We ran optB88-vdW//rev-vdW-DF2 on Mo(PF3)6* dissociation into Mo(PF3)5* and PF3* on O-precovered Mo(110) (6.8 O/nm²) (slab cell with a surface area of 1.75 nm²) (remark: the same calculation in rev-vdW-DF2 missed its lab check on clean surfaces' barriers) and found that its forward barrier E_a,fwd, referenced to the adsorbed reactant is 1.34 eV and its E_TS relative to the gas-phase reactant is 0.46 eV.

When the decomposition step of surface-bound cyclic C(CHCH2)CH(O)CHCHCH to cyclic C(CHCH)CH(O)CHCHCH plus adsorbed H on Rh(100) is calculated with optB88-vdW//rev-vdW-DF2 (remark: the same calculation in rev-vdW-DF2 missed its lab check), the forward barrier E_a,fwd, referenced to the adsorbed reactant is 0.59 eV.

When the reaction Al(N(CH3)2)2(Me-amd)* → Al(N(CH3)2)2* + Me-amd* on Al/Ru-terminated RuAl(110) (Me-amd: N,N'-dimethylacetamidinate) is calculated with rev-vdW-DF2 (remark: this method missed its lab check), the forward barrier E_a,fwd, referenced to the adsorbed reactant is 0.31 eV and the E_TS relative to the gas-phase reactant is -2.38 eV.

When Ir(CH2CHCH2)3* dissociation into Ir(CH2CHCH2)2* and CH2CHCH2* on H-precovered Ir(211) (5.5 H/nm²) (slab cell with a surface area of 1.82 nm²) is calculated with RPBE//rev-vdW-DF2, the forward barrier E_a,fwd, referenced to the adsorbed reactant is 0.16 eV and the transition-state destabilization relative to the clean surface, both energies referenced to the gas (positive = less stable) is 2.20 eV.

We ran rev-vdW-DF2 on the reaction Ni(dmap)2* → Ni(CH3N(CH3)CH2C(CH3)O)(dmap)* + H* on Ni/Si-terminated NiSi(111) precovered with 3.9 CH3 per nm² (1.54 nm² cell, dmap: 1-dimethylamino-2-propoxide) (remark: this method missed its lab check on clean surfaces' barriers; a bond is so stretched that an adsorbate may be little more than its pieces; the barrier may be far too high, as the path may not begin at the reactant's lowest pose; the layer rearranges into a higher form than its reference, and a lower one may exist) and found that its forward barrier E_a,fwd, referenced to the adsorbed reactant is 3.31 eV.

We ran optB88-vdW//rev-vdW-DF2 on Si3H8* → SiH3SiH2SiH2* + H* on the Si-terminated tetragonal MoSi2(112) surface with 4.0 PF3/nm² preadsorbed (slab cell with a surface area of 1.24 nm²) (remark: the same calculation in rev-vdW-DF2 missed its lab check on clean surfaces' barriers; the surface itself rearranges; the layer rearranges into a lower form than its reference; an adsorbed state may be short-lived; the layer has a lower arrangement that the search missed; counts from the reactant's rearranged layer; the top may be too high, as its layer is in a higher form than the reactant's; the search may have missed a lower arrangement of the layer) and found that its forward barrier E_a,fwd, referenced to the adsorbed reactant is 0.48 eV.

When the reaction Hf(cyclo[CCHCHCHCH])Cp(NH)* → Hf(cyclo[CCHCHCHCH])(NH)* + (Cp)* on Hf/N-terminated HfN(100) is calculated with RPBE//rev-vdW-DF2, the forward barrier E_a,fwd, referenced to the adsorbed reactant is 0.94 eV.

We ran rev-vdW-DF2 on the reaction Cu(hfac)(cod)* → Cu(hfac)* + cod* on Al-terminated θ-CuAl2(001) precovered with 1.6 hfac per nm² (1.83 nm² cell, cod: 1,5-cyclooctadiene, hfac: hexafluoroacetylacetonate) (remark: this method missed its lab check on clean surfaces' barriers; the surface itself rearranges; the layer rearranges into a higher form than its reference, and a lower one may exist; an adsorbed state may be short-lived; it may split as it lands; the barrier may be far too high, as the path may not begin at the reactant's lowest pose; further bonds break past the saddle) and found that its forward barrier E_a,fwd, referenced to the adsorbed reactant is 1.37 eV.

When Si3H8(ads) → SiH3SiHSiH3(ads) + H(ads) on iPr-dad-precovered (0.6 nm⁻²) Co/Si-terminated CoSi(100) (1.56 nm² cell, iPr-dad: 1,4-diisopropyl-1,4-diazabutadiene) is calculated with RPBE//rev-vdW-DF2 (remark: an adsorbate has partly split; an adsorbed state may be short-lived; it may split as it lands), the forward barrier E_a,fwd, referenced to the adsorbed reactant is 0.31 eV.

We ran optB88-vdW//rev-vdW-DF2 on the reaction Ru(PhEt)(chd)* → Ru(PhEt)* + chd* on Ru(10-11) (PhEt: ethylbenzene, chd: 1,3-cyclohexadiene) (remark: the same calculation in rev-vdW-DF2 missed its lab check; an adsorbed state has a lower form, perhaps behind a barrier; only an estimate, as no saddle converged) and found that its forward barrier E_a,fwd, referenced to the adsorbed reactant is 2.54 eV.

We ran r2SCAN+rVV10//rev-vdW-DF2 on the reaction RuF5* → RuF4* + F* on Ru/Si-terminated CsCl-type RuSi(110) precovered with 6.2 Cl per nm² (0.97 nm² cell) (remark: the same calculation in rev-vdW-DF2 missed its lab check on clean surfaces' barriers; the surface itself rearranges; an adsorbed state may be short-lived; the saddle has no imaginary mode on a rigid slab; the search may have missed a lower arrangement of the layer) and found that its forward barrier E_a,fwd, referenced to the adsorbed reactant is 0.03 eV.

When (CH3)3CNH2* dissociation to (CH3)3CNH* + H* over Al-precovered, Al-terminated Al3Ta(110) (17.2 adatoms/nm²) (slab cell with a surface area of 1.4 nm²) is calculated with RPBE//rev-vdW-DF2, the forward barrier E_a,fwd, referenced to the adsorbed reactant is 1.25 eV, the transition-state energy relative to the separately adsorbed products is 1.32 eV, the E_TS relative to the gas-phase reactant is 0.97 eV and the transition-state destabilization relative to the clean surface, both energies referenced to the gas (positive = less stable) is 0.11 eV.

We ran optB88-vdW//rev-vdW-DF2 on the reaction Pt(CO)* → Pt* + CO* on Si-terminated PtSi(011) (axes b < a < c) precovered with 15.8 Si per nm² (1.58 nm² cell) (remark: the same calculation in rev-vdW-DF2 missed its lab check on clean surfaces' barriers; the surface itself rearranges; the search may have missed a lower arrangement of the layer) and found that its forward barrier E_a,fwd, referenced to the adsorbed reactant is 1.45 eV and its transition-state energy relative to the separately adsorbed products is 0.95 eV.

We ran rev-vdW-DF2 on Al(CH3)Cl2* → Al(CH3)Cl* + Cl* on η2-CuAl(001) (Al/Cu-terminated, axis convention b < c < a) (remark: this method missed its lab check) and found that its forward barrier E_a,fwd, referenced to the adsorbed reactant is 0.50 eV and its E_TS relative to the gas-phase reactant is -1.56 eV.

We ran optB88-vdW//rev-vdW-DF2 on the reaction CH2C* → CH2* + C* on Co/Si-terminated CoSi2(110) (remark: the same calculation in rev-vdW-DF2 missed its lab check) and found that its forward barrier E_a,fwd, referenced to the adsorbed reactant is 1.55 eV.

We ran optB88-vdW//rev-vdW-DF2 on the reaction Ni(CH2CHCH2)(Cp)* → Ni(cyclo[CCHCHCHCH])(CH2CHCH2)* + H* on Al/Ni-terminated NiAl(110) precovered with 3.0 (Cp) per nm² (slab cell with a surface area of 1.64 nm²) (remark: the same calculation in rev-vdW-DF2 missed its lab check on clean surfaces' barriers) and found that its forward barrier E_a,fwd, referenced to the adsorbed reactant is 1.76 eV and its E_TS relative to the gas-phase reactant is 1.05 eV.

We ran optB88-vdW//rev-vdW-DF2 on hydrogen transfer to the surface (Si2H6* → SiH3SiH2* + H*) on Si-terminated C54-TiSi2(111) with an initial I adatom density of 5.9 nm⁻² (slab cell with a surface area of 1.36 nm²) (remark: the same calculation in rev-vdW-DF2 missed its lab check on clean surfaces' barriers; the layer has a lower arrangement that the search missed; the surface itself rearranges; the layer rearranges into a higher form than its reference, and a lower one may exist) and found that its forward barrier E_a,fwd, referenced to the adsorbed reactant is 0.76 eV.

When the reaction SiHCl3* → SiCl3* + H* on Si-terminated NbSi2(10-12) precovered with 6.5 Br per nm² (1.53 nm² cell) is calculated with optB88-vdW//rev-vdW-DF2 (remark: the same calculation in rev-vdW-DF2 missed its lab check on clean surfaces' barriers; the surface itself rearranges; the barrier may be too high, as the path starts above the reactants' lowest state; the layer rearranges into a higher form than its reference, and a lower one may exist), the forward barrier E_a,fwd, referenced to the adsorbed reactant is 1.46 eV.

When CH3CHCH_ads → CH3CCH_ads + H_ads on aluminum-terminated Ni2Al3(10-11) is calculated with optB88-vdW//rev-vdW-DF2 (remark: the same calculation in rev-vdW-DF2 missed its lab check), the forward barrier E_a,fwd, referenced to the adsorbed reactant is 0.51 eV.

We ran optB88-vdW//rev-vdW-DF2 on the reaction Zr(CH3)Br3* → ZrBr3* + CH3* on Al-terminated D023-ZrAl3(110) (remark: the same calculation in rev-vdW-DF2 missed its lab check; the saddle has no imaginary mode on a rigid slab) and found that its forward barrier E_a,fwd, referenced to the adsorbed reactant is 0.64 eV.

When the surface reaction SiCl4* → SiCl3* + Cl* over MnP-structured RhSi(011), Si-terminated, axes b < a < c, with a preadsorbed F density of 10.1 per nm² (slab cell with a surface area of 1.58 nm²) is calculated with RPBE//rev-vdW-DF2 (remark: the surface itself rearranges; the layer rearranges into a lower form than its reference; the layer has a lower arrangement that the search missed; the saddle has no imaginary mode on a rigid slab; counts from the reactant's rearranged layer; the top may be too high, as its layer is in a higher form than the reactant's; may include a further rebuilding of the surface; the saddle is mainly another motion than the bond's breaking; the reactant is unbound in this method, so this means little), the forward barrier E_a,fwd, referenced to the adsorbed reactant is 2.54 eV.